| Compound | Space group | Method | Result |
|---|---|---|---|
| Au1 Cu1 I2 | Pm | r2SCAN+rVV10 | electron mass (at 11° from [101]) 0.59 m_e; electron mass (across that direction) 0.20 m_e |
| Au1 La2 Sn1 | Amm2 | r²SCAN | absorption of a small sphere in water (400 to 700 nm) 20 μm²/μm³; absorption of a small sphere in water (700 to 1350 nm) 5.4 μm²/μm³ |